Calculations on CaIrSn₂ intermetallic (Cmcm, orthorhombic) with DFT (r2SCAN) yield a density of states N(E) averaged over approximately EF ± 0.2 eV of 0.349 states/eV per atom.